Computed values

Compound & System & Functional & Remark & Force pulling the departing fragment back (at 15.21 fs) [eV/Å] & Force pulling the departing fragment back (at 31.55 fs) [eV/Å] & Force pulling the departing fragment back (at 48.88 fs) [eV/Å] & Force pulling the departing fragment back (at 71.79 fs) [eV/Å] & Force pulling the departing fragment back (at 101.95 fs) [eV/Å] & Force pulling the departing fragment back (at 137.74 fs) [eV/Å] \\
\hline
non-crystalline HfO2 bearing 6.7 OH nm⁻², then with Cl in place of OH at 6.7 nm⁻² & recoil ejection of HfCl from the surface, kick along the outward normal to the group HfCl as a whole with ligands that it shared with its neighbours, which has 3 Hf-O, 3 Hf-Cl and 1 Cl-Hf bonds to the surface and whose Hf lies 3.66 Å below the highest atom, 1.19 nm² cell at 0 K, one trajectory after a recoil of 15.38 eV, the departing fragment being the kicked atoms with any ligands that hung on them, less any that have broken away & r²SCAN molecular dynamics & may be off, as the trajectory didn't conserve energy well; a learned potential made the glass & 7.01 & 7.22 & 5.44 & 3.44 & 1.93 & 1.82 \\